{"formula": "gas-phase dissociative ionization e⁻ + Pt(cod) → Pt + cod⁺ + 2 e⁻", "case": "cod: 1,5-cyclooctadiene", "xc": "PBE0-D3(BJ)//ωB97X-D3(BJ)", "remark": "not checked against measurements; a ground state's spin is unsure", "thermodynamic energy threshold E_thr at 0 K [eV]": 10.86}
{"formula": "amorphous InGaZnO4 of low density (4.75 g/cm³)", "case": "O atom (bonded to 2 Ga and 1 Zn; 3.35 Å from the defect) at interstitial H (charge -1; as H on metal; nearest metals Ga at 1.6 Å, Ga at 2.0 Å, Ga at 2.8 Å, Zn at 3.3 Å and In at 3.4 Å)", "xc": "r2SCAN", "remark": "not checked against measurements; a learned potential made the glass; usually not the lowest form at this charge; without the cell's charged background, about 0.2 eV higher per unit of positive charge; with the core hole its sign may differ", "ΔEB(O 1s, initial state) with respect to the pristine-film O average [eV]": 0.11, "defect-induced initial-state shift in the O 1s binding energy of the same atom [eV]": 0.02}
{"formula": "amorphous indium gallium zinc oxide with an atomic ratio of In:Ga:Zn = 5:1:6", "case": "O atom (bonded to 2 In and 2 Zn; 2.80 Å from the defect) at an O vacancy holding one H (charge -1; as H on metal; the missing O was bonded to 1 In and 3 Zn; nearest metals Zn at 1.6 Å, Zn at 1.8 Å, In at 2.0 Å, Zn at 2.2 Å and Zn at 3.1 Å)", "xc": "LAK on r²SCAN geometries", "remark": "such values missed their lab check; a learned potential made the glass; it may ionize in a larger cell; metals trap two of the electrons, and in HSE06 such forms are almost never as stable as charge +1", "¹⁷O NMR quadrupolar coupling parameter C_Q [MHz]": -2.98}
{"formula": "fluorinated alpha-Al2O3(0001), 15.3 F/nm²", "case": "ligand transfer F* + SiCl2(CH3)2 → Cl* + SiFCl(CH3)2, which hands Cl to a top Al atom (originally bonded to 3 O and 3 F), 1.37 nm² cell", "xc": "r²SCAN+rVV10", "transition-state Bader charge of the reacting F atom [e]": -0.92, "transition-state Bader charge of the reacting Si atom [e]": 2.86, "transition-state Bader charge of the reacting Cl atom [e]": -0.74}
{"formula": "HfN", "sg": "Fm-3m", "case": "interstitial silver (Ag_{i}) diffusion", "xc": "PBEsol on r²SCAN geometries", "remark": "not checked against measurements", "activation energy for migration in three dimensions [eV]": 1.81, "solution energy at the highest saddle point, relative to bulk Ag [eV]": 12.74, "energy cost of the true interstitial over the most stable form, where it replaces a host atom on its site [eV]": 1.33, "direct interstitial hopping barrier (no intermediate substitutional configuration) [eV]": 0.48}
{"formula": "Pd2BaP4", "sg": "I4/mmm", "case": "r2SCAN structure", "xc": "r²SCAN + spin-orbit coupling + Boltzmann transport with a constant relaxation time", "remark": "the same calculation in r2SCAN missed its lab check on Hall coefficients for a constant mean free path", "ordinary low-field Hall coefficient RH for B ∥ a at 295 K (negative for electrons) [×10⁻¹⁰ m³/C]": 3.54, "low-field ordinary Hall coefficient RH at 295 K for B ∥ c [×10⁻¹⁰ m³/C]": 14.4, "low-field ordinary Hall constant at 295 K, averaged over field directions (positive if hole-like) [×10⁻¹⁰ m³/C]": 7.14}
{"formula": "CH3N(CH)CHCN(CH2)CH3* → CH3N(C)CHCN(CH2)CH3* + H* on Co(0001)", "xc": "harmonic transition-state theory on RPBE//rev-vdW-DF2", "log10 kf(200 °C) in s⁻¹": 7.6, "log10 kf(300 °C) in s⁻¹": 8.5, "log10 kf(400 °C) in s⁻¹": 9.2, "log10(k_rev/s⁻¹) at 300 °C, per site at unit coverages": 2.2}
{"formula": "V_Hf defect in a suspended 1T-HfSe2 monolayer", "xc": "HSE06", "remark": "the same atoms are lower as another defect; such values missed their lab check", "(0/2+) CTL above the VBM [eV]": -0.18, "(0/2+) CTL below the CBM [eV]": 1.54, "(+2/0) charge transition level relative to the vacuum level [eV]": -6.32}
{"formula": "alpha-GeTe", "sg": "R3m", "case": "bismuth-for-germanium substitution (BiGe)", "xc": "HSE06", "remark": "a further charge may be stable; this method missed its lab check", "most positive stable charge state [e]": 1, "minimum stable charge state [e]": 0.00}
{"formula": "dissociative electron attachment to gas-phase CuCl(NH2) producing CuCl⁻ and NH2", "xc": "PBE0-D3(BJ)//ωB97X-D3(BJ)", "remark": "not checked against measurements; the double hybrid and the other functionals disagree", "thermodynamic energy threshold E_thr at 0 K [eV]": 1.03}
{"formula": "Cu2O(100) with 5.6 bridging OH per nm² (a model of copper's native oxide)", "case": "reaction O-H* + MoCl5 → O-MoCl4* + HCl at a full inhibitor layer of aniline (bound by aniline + OH* → C6H6N* + H2O; 4.2 per nm²), 1.43 nm² cell, gas at 10 Pa", "xc": "transition-state theory on optB88-vdW//r²SCAN+rVV10", "remark": "not checked against measurements; the adsorbed precursor is ionized, so this holds only at about one per cell; with estimated vibrations", "log₁₀ of the net reaction rate per surface site (s⁻¹) at 250 °C, side reactions ignored": -13.1, "log₁₀ of the net reaction rate per surface site (s⁻¹) at 400 °C, side reactions ignored": -10.2, "log₁₀ of the net reaction rate per surface site (s⁻¹) at 550 °C, side reactions ignored": -8.3}
{"formula": "diamond cubic Si", "sg": "Fd-3m", "case": "Sb on Si's site next to interstitial N, net spin 0 μB at charge +2 and 1 μB at charge +1", "xc": "HISS", "remark": "such values missed their lab check", "relaxation energy in charge state +2, from the equilibrium geometry of charge state +1 [eV]": 0.19, "Huang–Rhys factor in charge state +2, starting from the geometry of charge state +1": 8.1, "effective mode energy in charge state +2, one-dimensional +2/+1 configuration coordinate [meV]": 23, "relaxation energy in charge state +1, from the equilibrium geometry of charge state +2 [eV]": 0.12, "Huang–Rhys factor in charge state +1, starting from the geometry of charge state +2": 4.9, "effective mode energy in charge state +1, one-dimensional +2/+1 configuration coordinate [meV]": 25}
{"formula": "dissociation step cyclo[CH(O)CHCHCHCHCH]_ads → C6H6_ads + O_ads on the Ir(111) slab", "xc": "optB88-vdW//rev-vdW-DF2", "remark": "the same calculation in rev-vdW-DF2 missed its lab check", "activation barrier relative to the adsorbed reactant [eV]": 1.23}
{"formula": "amorphous In-Ga oxide (In:Ga = 1:1)", "case": "O atom (bonded to 1 In and 2 Ga; 3.42 Å from the defect) at an O vacancy (charge 0; the missing O was bonded to 2 In and 1 Ga; nearest metals In at 1.8 Å, In at 2.3 Å, Ga at 3.0 Å, Ga at 3.1 Å and Ga at 3.3 Å)", "xc": "HSE06 on r²SCAN geometries", "remark": "such values missed their lab check; a learned potential made the glass", "¹⁷O NMR quadrupolar coupling parameter C_Q [MHz]": 4.81}
{"formula": "vitreous Si4O5N2", "case": "one Kr atom, at one cell's bottleneck, in a ring of 8 Si, 3 N and 5 O atoms, centred 1.86 Å from the nearest atom of the undisturbed glass, closest contact Kr to O 2.57 Å", "xc": "r²SCAN+rVV10", "remark": "not checked against measurements; a learned potential made the glass", "energy barrier for permeation from the gas phase to the highest saddle point on the most favourable path through the glass [eV]": 1.89, "activation energy for diffusion, from the most stable site to the top of the easiest path through the glass [eV]": 1.86, "permeation-barrier zero-point correction ΔE_ZPE [eV]": 0.02}
{"formula": "hydroxylated m-HfO2(-111) slab with 2.3 singly coordinated and 2.3 bridge-bonded OH groups per nm² of surface", "case": "surface Hf atom (bonded to 7 O, and to F of the adsorbate; 1.9 Å below the adsorbate-free surface's top heavy atom) beside intact adsorbed MoF6, coverage 0.76 per nm²", "xc": "HSE06 ΔSCF on r²SCAN+rVV10 geometries", "remark": "its lab check passed, but had no case like this; partly dissociated, with a bond stretched by over 18%; its calibration, in a metal, may not carry over; less sure for a transition metal in a compound", "Hf 4f7/2 BE (vs. E_vac of the adsorbate-free surface, one-point calibration to experiment) [eV]": 21.75}
{"formula": "the gas-phase reaction Hf(CH3)2Cp2 + SiF(OH)(OSiH3)2 → Hf(OSiF(OSiH3)2)(CH3)Cp2 + CH4", "case": "second reactant: a molecular model of a silanol beside a fluoride; surface modeled: silica", "xc": "PW6B95-D3(BJ)//ωB97X-D3(BJ)", "remark": "not checked against measurements", "enthalpy barrier at 298 K with respect to the free reactants on the singlet potential energy surface [kJ mol⁻¹]": -7.8}
{"formula": "GaN", "case": "beryllium-for-gallium substitution (BeGa), charge -1", "xc": "r2SCAN", "remark": "such values missed their lab check, which had only other elements", "Ga 2p core-electron binding energy shift ΔCEBE referenced to defect-free bulk (initial-state model, mean of 11 atoms at a distance of 3.1 Å from the defect centre) [eV]": -0.45}
{"formula": "elementary step Ti(HCl)(NH2)Cl3* → Ti(NH2)Cl3* + HCl* on TiN(100) with mixed N/Ti termination", "xc": "harmonic transition-state theory on RPBE//rev-vdW-DF2", "remark": "freeing the products takes more than this barrier; only an estimate, as no saddle converged; a reactant or product has no intact minimum", "log10 kf(200 °C) in s⁻¹": 13.0, "log10 kf(300 °C) in s⁻¹": 12.9, "log10 kf(400 °C) in s⁻¹": 12.8}
{"formula": "dissociation of an isolated IrI(CO)3 molecule into Ir(CO)3 and I⁻ upon capture of a free electron", "xc": "CCSD(T)//ωB97X-D3(BJ)", "remark": "not checked against measurements", "thermodynamic energy threshold E_thr at 0 K [eV]": 0.07}
{"formula": "Ti-doped t-ZrO2 (P42/nmc, 6.25% Ti on cation sites)", "case": "clamped to the polar phase's (001) plane at +1% biaxial strain, in its own lowest orientation, one quasi-random Zr30Ti2O64 cell", "xc": "r²SCAN+rVV10", "remark": "the tetragonal cell is distorted, and is tetragonal only on average", "mean Z* of Ti [e]": 5.17, "mean Z* of Zr [e]": 5.41, "mean Z* of O [e]": -2.70}
{"formula": "thermally driven ALD of NiSi2 on (111)-oriented, Si-terminated NiSi2 with the pulse sequence Ni(MeNC(Me)NMe)2 → SiH3Cl", "case": "doses: 10 Pa for 2 s then 100 Pa for 10 s, with 5 s purges, Me-amd: N,N'-dimethylacetamidinate", "xc": "a mean-field microkinetic model on optB88-vdW//rev-vdW-DF2 (worse than guessing on published processes)", "remark": "this model missed its lab check; growth from the precursor alone may be false; the precursor already loosens a ligand as it lands; the model has no sink for the precursor's carbon, so any that stays limits growth; saturation is unsure, as dense layers rebuild the surface; no growth of NiSi2, with solid Si3N4 favoured; that may be false, as this functional puts deposition too far uphill; not yet steady", "net growth per cycle (GPC) of Ni at 100 °C [atoms/nm²]": 0.018, "net growth per cycle (GPC) of Si at 100 °C [atoms/nm²]": 0.00}
{"formula": "polar orthorhombic (Pca21) ZrO2 with Y on 6.25% of the cation sites and Ta on 6.25% of the cation sites", "case": "(001) film at 0% biaxial strain, one quasi-random Zr28Y2Ta2O64 cell, lowest unconstrained path found for polarization reversal in 32 formula units", "xc": "r2SCAN", "remark": "not checked against measurements; its saddle is one of uniform reversal", "barrier height for polarization switching [meV per formula unit]": 31.1}
{"formula": "clean c-TaN(100) with a distorted structure", "case": "surface Ta atom (bonded to H and 5 N; 0.5 Å below the adsorbate-free surface's top heavy atom) beside reacted HBr (split into Br (on Ta) and H (on Ta)), coverage 0.65 per nm²", "xc": "r²SCAN ΔSCF on r²SCAN+rVV10 geometries", "remark": "its lab check passed, but had no case like this; the thin slab distorts; the surface is metastable, as it has a lower form; the slab is probably too thin, so it may be 0.4 eV off; its calibration, in a metal, may not carry over; other products may be lower", "Fermi-referenced Ta 4f7/2 XPS binding energy calibrated to a single measured peak [eV]": 23.82}
{"formula": "adsorbate-free Ru(0001) against model SiOCH (methylated a-SiO2, 2.8 Si-bound CH3 and 1.4 OH per square nanometre)", "case": "initial uptake of bis(ethylcyclopentadienyl)ruthenium after the inhibitor butylamine (100 Pa; a layer with a one-molecule gap in each cell wherever it stays), precursor at 10 Pa", "xc": "transition-state theory on optB88-vdW//r²SCAN+rVV10 (no better than guessing on published processes)", "remark": "r2SCAN+rVV10 missed its lab check on sticking probabilities; first steps on ideal surfaces, not a film's selectivity; one patch of a glass that a learned potential made; the slab may have a lower form; this approach missed its lab check on selectivity; uptake on Ru(0001) may be too high; uptake on SiOCH may be too high", "log10(R_Ru(0001)/R_SiOCH) for uptake at 250 °C": 14.7, "log10(R_Ru(0001)/R_SiOCH) for uptake at 350 °C": 12.4}
{"formula": "dissociative electron ionisation of an isolated SnCl3(OCH2CF3) molecule into SnCl3⁺, neutral OCH2CF3 and 2 outgoing electrons", "xc": "PBE0-D3(BJ)//ωB97X-D3(BJ)", "remark": "not checked against measurements", "thermodynamic energy threshold E_thr at 0 K [eV]": 11.62}
{"formula": "N_O point defect close to the interface of amorphous Al2O3 on amorphous InGaZnO4", "case": "2.7 Å into the amorphous InGaZnO4 from interface 2", "xc": "TASK", "remark": "one site in one model; includes a wider rearrangement of the stack; the same calculation in HSE06 missed its lab check", "E(+2/-1) − EV, with EV of amorphous InGaZnO4 [eV]": 1.02}
{"formula": "zinc blende ZnS", "sg": "F-43m", "case": "Va_{S}-mediated O_{S} diffusion, path: the lowest for long-range travel, charge +2", "xc": "PBEsol", "remark": "not checked against measurements", "lowest principal value of the elastic dipole difference, saddle point minus orientation-averaged ground state (positive = expansive) [eV]": 3.8, "intermediate principal component of the activation elastic dipole, saddle point minus orientation-averaged ground state (positive if it expands the crystal) [eV]": 4.3, "ΔP_max, largest principal elastic dipole of the transition state after subtracting the orientation-averaged ground-state dipole (positive for dilatation of the crystal) [eV]": 9.1}
{"formula": "the gas-phase oxidative addition Ni(CO)3 + CH4 → NiH(CH3)(CO)3", "xc": "CCSD(T)//ωB97X-D3(BJ)", "remark": "the same calculation in ωB97M-V missed its lab check on transition metals' reaction enthalpies; a large T1 diagnostic; a species has a lower, rearranged form; the path may end in a higher isomer of the product", "ΔH of reaction at 298 K [kJ mol⁻¹]": 113.4}
{"formula": "zinc-blende SiGe", "sg": "F-43m", "case": "Re on Si's site, an ordered alloy, net spin 2 μB at charge +1 and 1 μB at charge 0", "xc": "r2SCAN", "remark": "one charge would lose its carrier to a band; this method missed its lab check", "(0/1+) CTL above the VBM [eV]": -0.09, "(0/1+) CTL below the CBM [eV]": 0.87}
{"formula": "Ti adatom on free-standing 1H-MoS2 monolayer with a MoS_6 vacancy, one Mo removed with all six nearest S", "case": "where it lands", "xc": "r²SCAN+rVV10", "remark": "this method missed its lab check", "atom-to-midplane distance of the sheet [angstrom]": 0.71}
{"formula": "gas-phase dissociative electron attachment e⁻ + MoO2Cl(NEtMe) → MoO2(NEtMe) + Cl⁻", "xc": "ωB97M-V//ωB97X-D3(BJ)", "remark": "not checked against measurements", "thermodynamic energy threshold E_thr at 0 K [eV]": 0.66}